Computed values

We ran HSE06 on WSiO4 (space group I4_1md) (same cell size and shape as RuWO4) (remark: doubtful) and found that its computed band gap is 0.75 eV.
When Mg3Ir2RhGa3 (space group P-62m) is calculated with HSE06, the computed band gap is 0.00 eV.
When Sn4S6TeSe (space group Cm) is calculated with r²SCAN+rVV10, the computed band gap is 0.00 eV.
We ran r2SCAN on CdPbPAs (space group R3m) and found that its computed band gap is 0.00 eV.
When InBr2Cl (space group C2) is calculated with LDA, the computed band gap is 2.57 eV.
When Ga5Sb3N6As2 (space group P3m1) (same cell size and shape as Ga5Al3N6As2) is calculated with HSEsol, the computed band gap is 0.00 eV.
We ran vdW-DF-C09 on LaPd4Ag2 (space group I4/mmm) and found that its computed band gap is 0.00 eV.
We ran LDA on CdZnSeTe (space group R3m) ((10-10)-plane biaxial strain: -0.8%) and found that its computed band gap is 0.72 eV.
When Zr3Ti3Ge2Sb (space group P-62m) is calculated with HSE06, the computed band gap is 0.00 eV.
We ran PBEsol on InBiTa2O8 (space group P-1) and found that its computed band gap is 3.11 eV.
When TaRuCo (space group P6_3/mmc) (+1.5% uniaxial deformation along [0001]) is calculated with v2-sregTM, the computed band gap is 0.00 eV.
We ran PBEsol on LiNbO3-type ZnTiO3 (space group R3c) (-4.5% uniaxial deformation along [0001]) and found that its computed band gap is 2.90 eV. When unstrained ZnTiO3 (R-3) is measured, the band gap is 3.1 eV.
We ran revPBE0 on ordered ZnSe0.75Te0.25 (space group P3m1) and found that its computed band gap is 2.26 eV.
We ran LDA on ScAlRh2 (space group Immm) and found that its computed band gap is 0.00 eV.
When Y2RuPtZn (space group Imm2) is calculated with HSEsol, the computed band gap is 0.00 eV.
We ran LC-ωPBE on B1 PbSe ([110]–[001] shear strain: +2.25%) and found that its computed band gap is 4.09 eV. Experimentally, unstrained PbSe (Fm-3m) has a band gap of 0.28 eV (direct).
We ran MN12-SX on AlB2-type YSi2 and found that its computed band gap is 0.00 eV. As measured, YSi2 (phase not stated) has a band gap of 0 eV (metallic, no gap).
We ran DD-r²SCANH on HgSbO2I (space group P21/m) and found that its computed band gap is 3.12 eV.
When CsKLi2ZrSe4 (space group P2) (-3% uniaxial deformation along [100]) is calculated with PBEsol, the computed band gap is 2.35 eV.
We ran DD-r²SCANH on zinc-blende GaN (space group F-43m) and found that its computed band gap is 3.33 eV. When GaN (F-43m) is measured, the band gap is 3.3 eV (cubic).
When ScYTl2Te3S (space group Pm) is calculated with HSE06, the computed band gap is 1.29 eV.
We ran HSE06 on B2NP (space group Pmn2_1) (-2.25% strain along [010], no Poisson relaxation) and found that its computed band gap is 1.43 eV.
When ZnInAsSe (space group R3m) (biaxially strained by +1% in the (0001) plane, cell otherwise fixed) is calculated with ωB97X (remark: doubtful: the run may have ended in a false, metastable or unconverged electronic or spin state), the computed band gap is 4.93 eV.
We ran r2SCAN on ilmenite-type ZnGeO3 ((0001)-plane biaxial strain: +2.4%) and found that its computed band gap is 2.77 eV.